{"compound": "added oxygen atom in amorphous Ta36Si14N50", "system": "average over simulation cells", "method": "DFT-r2SCAN", "remark": "not checked against measurements; one hop may have a higher saddle; the chain of hops may not join up in DFT; the glass itself settled at a site, which makes this unsure; a cell of the glass isn't fully settled; leaves out a cell with no converged saddle; a learned potential made the glass", "zero-point correction to the activation energy of diffusion [eV]": -0.02}